Heusler Co2FeGa (-1.5% uniaxial strain along [111]) was studied in rSCAN, where its DOS within ~0.2 eV of E_F equals 0.371 states/eV per atom, its mean Fermi speed equals 5.117 10⁵ m/s, its degree of spin polarisation around E_F equals -0.62 % and its maximum atom-resolved spin moment equals 2.915 μ_B.
Within DFT (r2SCAN), Al3La2Pt in R-3m is found to have a formation enthalpy of -0.79 eV per atom.
Br4NaTl3 in Cmmm (+3% uniaxial strain along [010], other dimensions held) was studied in hybrid DFT (HSE06), where its theoretical smallest valence-to-conduction band gap at the same k-point equals 2.875 eV.
Pb5S4Se in I4/mmm was studied in DFT (r2SCAN), where its hole effective mass m_h* harmonically averaged over directions equals 0.151 m₀.
AgBi2Ni in P-3m1 was studied in hybrid DFT (HSE06), where its DOS within ~0.4 eV of E_F equals 0.316 states/eV per atom and its max. Γ phonon freq. (computed cell) equals 168.1 1/cm.
CsIr3Rb2S6 in Cm (+2% biaxial strain in the (001) plane, other dimensions held) was studied in hybrid DFT (HSE06) (remark: without LO-TO splitting), where its highest Γ-point phonon frequency equals 359 1/cm.
Hf2MoN3 in Immm was studied in hybrid DFT (HSE06) (remark: without LO-TO splitting), where its highest Γ-point phonon frequency equals 592 1/cm.
GeLa4S2Si in I-4m2 was studied in r2SCAN+SOC, where its atomic volume equals 28.3 Å3/atom.